Simulation summary

At the DFT-PBEsol level, NiScBC [No. 129] shows a formation energy of -0.59 eV per atom. At the r2SCAN+U level, Bi2CuFeO6 [P21/c] shows a formation energy of -1.26 eV per atom. According to r2SCAN0, Tl3F5 [No. 62] has a formation energy of -2.03 eV per atom. At the r2SCAN+rVV10 level, LiSbS [No. 129] shows a formation energy of -0.82 eV per atom. According to r2SCAN+rVV10, chalcopyrite CuInSe2 [I-42d] has a formation energy of -0.54 eV per atom. Measurements on it find a formation enthalpy of -200 kJ/mol. At the DFT-r2SCAN level, BiRhZr [No. 216] shows a formation energy of -0.83 eV per atom. According to rev-vdW-DF2, GaPtSr2 [No. 160] has a formation energy of -0.68 eV per atom. According to DFT-PBEsol, ScRuSi [Pnma] has a formation energy of -0.92 eV per atom. According to r2SCAN+D4, AlGeSe3 [No. 162] has a formation energy of -0.62 eV per atom. At the r2SCAN+rVV10 level, BaK2O2 [No. 164] shows a formation energy of -1.82 eV per atom. At the r2SCAN+rVV10 level, NaGaS2 [I-42d] shows a formation energy of -1.13 eV per atom. According to DFT-r2SCAN, pyrite iridium dioxide has a formation energy of -0.87 eV per atom. Experimentally, IrO2 (P42/mnm) has a formation enthalpy of -242.7 kJ/mol (298.15 K). According to DFT-r2SCAN, NiVAs [No. 62] has a formation energy of -0.50 eV per atom. At the DFT-r2SCAN level, PtBa2Ge3 [No. 69] shows a formation energy of -0.81 eV per atom. According to r2SCAN+rVV10, RhLiTe2 [No. 164] has a formation energy of -0.69 eV per atom. According to r2SCAN+rVV10, Bi2Sn2S5 [P-3m1] has a formation energy of -0.43 eV per atom. At the r2SCAN+rVV10 level, In5RbS8 [No. 12] shows a formation energy of -0.91 eV per atom. At the DFT-r2SCAN level, Pb2Zr6O [No. 128] shows a formation energy of -0.77 eV per atom. At the DFT-r2SCAN level, Cu3SiTe4 [I-42m] shows a formation energy of -0.14 eV per atom. At the r2SCANh level, NbLi7O6 [No. 146] shows a formation energy of -2.33 eV per atom. According to DFT-r2SCAN, Co2Fe15Nd2 [No. 166] has a formation energy of 0.05 eV per atom. According to DFT-r2SCAN, SnMgCe [No. 62] has a formation energy of -0.63 eV per atom. At the DFT-HSE06 level, SnLaCa2N [No. 123] shows a formation energy of -1.05 eV per atom. At the DFT-r2SCAN level, PdMn3 [No. 115] shows a formation energy of -0.27 eV per atom. At the DFT-r2SCAN level, ordered PtIn0.5Ga0.5 [No. 59] shows a formation energy of -0.68 eV per atom. According to r2SCAN+rVV10, ZnCuAgGeTe4 [No. 82] has a formation energy of -0.17 eV per atom. At the DFT-r2SCAN level, InCuGeSe4 [No. 82] shows a formation energy of -0.46 eV per atom. According to DFT-r2SCAN, B20 RhSi [P213] has a formation energy of -0.81 eV per atom. Experimentally, it has a formation enthalpy of -122.17 kJ/mol, or -0.63312 eV/atom. At the DFT-HSE06 level, GdTiTaO6 [P312] shows a formation energy of -3.28 eV per atom. According to DFT-r2SCAN, Cs2NaTmCl6 [Fm-3m] has a formation energy of -2.48 eV per atom. According to DFT-r2SCAN, CdAu5Sr [No. 119] (non-spin-polarized) has a formation energy of -0.46 eV per atom. At the DFT-r2SCAN level, Fe4Al3Si [P4/mmm] shows a formation energy of -0.23 eV per atom.